crystal	space group	case	functional	work function [eV]
La6Co2N	C2/m	(110) surface, 7.5 Å thick	r2SCAN+rVV10+SOC	2.61